Simulation summary

At the DFT-r2SCAN level, LiAgTcCl6 in P-31c shows a net moment of 0.00 μB/atom.

According to DFT-r2SCAN, Cu2LaZn in R3m, #160 has an electrons per atom (filled shells, Zn 3d) of 9.9 and a band centre from the Fermi level (filled shells, Zn 3d) of -7.49 eV.